Calculated properties

Calculations on fluorite-type PtSn2 with DFT-LDA (remark: doubtful) yield a mean carrier speed at the Fermi energy of 8.826 10⁵ m/s.